Meep, on r2SCAN predicts that Nb₅Ta₃BaO₁₄ (Pmc2₁) (gap: own, wavelength: 248, period: 100, width: 30, height: 150) has a WGP ER (λ = 248 nm) of 35.9 dB and a wire grid polarizer transmission (248 nm) of 40 %. Meep, on r2SCAN+U with the gap of HSE06 predicts that Nb2Mo2O11 (P-1) has a WGP ER (λ = 248 nm) of 26.5 dB and a wire grid polarizer transmission (248 nm) of 45 %. Meep, on r2SCAN with the gap of HSE06 predicts that IrBa₂H₅ (P4/nmm) has a WGP ER (λ = 248 nm) of 16.4 dB and a wire grid polarizer transmission (248 nm) of 57 %. Meep, on r2SCAN+rVV10 gives Li2BeSnTe4 (Pm) a WGP ER (λ = 248 nm) of 34.0 dB and a wire grid polarizer transmission (248 nm) of 44 %. Meep, on r2SCAN+rVV10 gives Nb₄C₃S₂ (P-3m1) (gap: HSE06, wavelength: 248, period: 100, width: 30, height: 150) a WGP ER (λ = 248 nm) of 41.8 dB and a wire grid polarizer transmission (248 nm) of 40 %. Meep, on r2SCAN with the gap of HSE06 predicts that VTiZnLiN₄ (Pc) (gap: HSE06, wavelength: 248, period: 100, width: 30, height: 135) has a WGP ER (λ = 248 nm) of 48.6 dB and a wire grid polarizer transmission (248 nm) of 45 %. Meep, on r2SCAN predicts that ThPt₂Se₄ (I4₁/a) (gap: own, wavelength: 248, period: 100, width: 30, height: 150) has a WGP ER (λ = 248 nm) of 41.2 dB and a wire grid polarizer transmission (248 nm) of 42 %. Meep, on r2SCAN gives Cu₄Si₂SeS₅ (P1) (gap: own, wavelength: 248, period: 100, width: 30, height: 150) a WGP ER (λ = 248 nm) of 27.4 dB and a wire grid polarizer transmission (248 nm) of 46 %. Meep, on r2SCAN+U with the gap of HSE06 gives VNbO₅ (C2) a WGP ER (λ = 248 nm) of 38.6 dB and a wire grid polarizer transmission (248 nm) of 42 %. Meep, on r2SCAN+D4 gives Nb₂Ta₂C₃S₂ (R-3m) a WGP ER (λ = 248 nm) of 42.9 dB and a wire grid polarizer transmission (248 nm) of 41 %. Meep, on r2SCAN+U with the gap of HSE06 predicts that NbV3O10 (P21) has a WGP ER (λ = 248 nm) of 36.2 dB and a wire grid polarizer transmission (248 nm) of 44 %. Meep, on r2SCAN with the gap of HSE06 gives ordered Sn₀.₇₅Ge₀.₂₅O (P4mm) a WGP ER (λ = 248 nm) of 38.9 dB and a wire grid polarizer transmission (248 nm) of 43 %. Meep, on r2SCAN with the gap of HSE06 predicts that PbO (P4/nmm) (gap: HSE06, wavelength: 248, period: 100, width: 30, height: 225) has a WGP ER (λ = 248 nm) of 61.3 dB and a wire grid polarizer transmission (248 nm) of 25 %. Meep, on r2SCAN+U with the gap of HSE06 predicts that PtNiO₃ (R-3) has a WGP ER (λ = 248 nm) of 35.0 dB and a wire grid polarizer transmission (248 nm) of 39 %. Meep, on r2SCAN+U with the gap of HSE06 gives MoMgPb₂O₆ (Fm-3m) a WGP ER (λ = 248 nm) of 24.0 dB and a wire grid polarizer transmission (248 nm) of 44 %. Meep, on r2SCAN+U with the gap of HSE06 predicts that Ti₃Mn₅Ge₂O₂₀ (P2/m) (gap: HSE06, wavelength: 248, period: 100, width: 30, height: 150) has a WGP ER (λ = 248 nm) of 52.5 dB and a wire grid polarizer transmission (248 nm) of 40 %. Meep, on r2SCAN predicts that Nb7Si2N10 (P63/mmc) (gap: HSE06, wavelength: 248, period: 100, width: 30, height: 150) has a WGP ER (λ = 248 nm) of 50.6 dB and a wire grid polarizer transmission (248 nm) of 41 %. Meep, on r2SCAN+rVV10 with the gap of HSE06 gives V₃SbO₁₀ (P1) a WGP ER (λ = 248 nm) of 47.2 dB and a wire grid polarizer transmission (248 nm) of 41 %. Meep, on r2SCAN with the gap of HSE06 gives HfPd₆O₈ (Fm-3m) a WGP ER (λ = 248 nm) of 24.8 dB and a wire grid polarizer transmission (248 nm) of 45 %. Meep, on r2SCAN gives Al₃Re₅ (P4/mmm) a WGP ER (λ = 248 nm) of 33.4 dB and a wire grid polarizer transmission (248 nm) of 48 %. Meep, on r2SCAN with the gap of HSE06 predicts that NiLa₂Se₂S₂ (I4/mmm) has a WGP ER (λ = 248 nm) of 39.1 dB and a wire grid polarizer transmission (248 nm) of 33 %. Meep, on r2SCAN predicts that Pd₇Se₂ (P2₁/c) has a WGP ER (λ = 248 nm) of 22.0 dB and a wire grid polarizer transmission (248 nm) of 44 %. Meep, on r2SCAN gives ReZnSr₂O₆ (I4/m) a WGP ER (λ = 248 nm) of 13.9 dB and a wire grid polarizer transmission (248 nm) of 45 %. an index that was given by hand gives Nb₂MgN₃ (P6₃/mcm) (gap: HSE06, wavelength: 248, period: 100, width: 30, height: 150) (remark: with an index that was given by hand) a WGP ER (λ = 248 nm) of 57.4 dB, a wire grid polarizer transmission (248 nm) of 41 %, a thin-film refractive index (n) at λ = 248 nm of 2.79 and an extinction coefficient k of the film at 248 nm of 1.64.